Calculated properties

BaBr2F8 (I-4), neutral F vacancy (site 1 of 4), 44-atom cell / HSE06 hybrid DFT / calculated gap between filled and empty levels: 2.762 eV / net spin moment of the cell: 1 μB / largest spin moment on one atom: 0.328 μB
zinc-blende TiC, neutral titanium vacancy defect, 54-atom cell / r2SCAN meta-GGA / calculated gap between filled and empty levels: 0.000 eV
In6Ga2As5Sb3 (Cm), neutral antimony vacancy defect (site 1 of 3), 32-atom cell / SOGGA11 / calculated gap between filled and empty levels: 0.000 eV
GaBP2 (Pmc2_1), gallium-site mercury, 1 in 8 / DFT (PBEsol) / calculated gap between filled and empty levels: 0.000 eV
In5Ga3Te2Se6 (P1) / rVV10 / calculated gap between filled and empty levels: 0.028 eV
Ag2CdGeTe4 (I-4), neutral Ge-on-Cd antisite, 32-atom cell / B1WC / calculated gap between filled and empty levels: 0.700 eV
W9Mo2Si16 (P1), close pair / HSE06 hybrid DFT / calculated gap between filled and empty levels: 0.000 eV
Mg2CoH5 (P4/nmm), neutral Mg-on-Co antisite, 32-atom cell / MS1 / calculated gap between filled and empty levels: 0.000 eV
rhombohedral InSe, indium-site gold (site 2 of 2), 25% Au / DFT-LDA / calculated gap between filled and empty levels: 0.000 eV
W2MoVTe8 (P3m1), Sb substituting for Te (site 3 of 8), 1 in 24 / PBE0 (remark: doubtful: the moment doesn't fit the electron count, so bands are partly filled on this k-mesh) / calculated gap between filled and empty levels: 0.000 eV / net spin moment of the cell: 5 μB / largest spin moment on one atom: 1.926 μB
MgMnO2 (C2/m), neutral Mg vacancy, 32-atom cell / DFT (PBEsol) / calculated gap between filled and empty levels: 0.000 eV
Ga5Al3N7P (P3m1), gallium-site iron (site 2 of 5), 6.67% Fe / r2SCAN meta-GGA (remark: doubtful: the moment doesn't fit the electron count, so bands are partly filled on this k-mesh) / calculated gap between filled and empty levels: 0.000 eV